First-principles data

At the RPBE//rev-vdW-DF2 level, the reaction Ru(chd)* → Ru(cyclo[CH2CHCHCHCHCH])* + H* on Ru(0001) (chd: 1,3-cyclohexadiene) (remark: the barrier may be too low, as DFT didn't follow the whole path) shows an Ea from the adsorbed reactant of 0.59 eV.
According to r2SCAN+rVV10//rev-vdW-DF2, decomposition of adsorbed CH2OH to adsorbed CH2 and adsorbed OH on the Rh(111) surface (remark: the same calculation in rev-vdW-DF2 missed its lab check; the slab's lower magnetic state isn't used) has an Ea from the adsorbed reactant of 0.93 eV.
At the RPBE//rev-vdW-DF2 level, the loss of one H atom from adsorbed CH2CN to the Mo(110) surface, leaving CHCN* and H* shows an Ea from the adsorbed reactant of 0.78 eV.
At the RPBE//rev-vdW-DF2 level, the reaction BN* → B* + N* on Si-terminated tetragonal MoSi2(112) (remark: the surface itself rearranges) shows an Ea from the adsorbed reactant of 1.42 eV.